{"compound": "hexagonal La2O3", "space_group": "P-3m1", "system": "Hf on La's site next to a vacancy of La, charge -3, spin 1/2, about C1 symmetry, nucleus: La with 7 O at 2.32 to 2.76 Å, 3.86 Å from the atom with the most spin", "method": "HSE06", "remark": "not fully relaxed; probably depends on the cell's size; the isotropic part lacks core polarization", "principal ¹³⁹La hyperfine value (smallest in size) [MHz]": 20.5, "principal ¹³⁹La hyperfine value (middle in size) [MHz]": 21.3, "principal ¹³⁹La hyperfine value (largest in size) [MHz]": 21.9}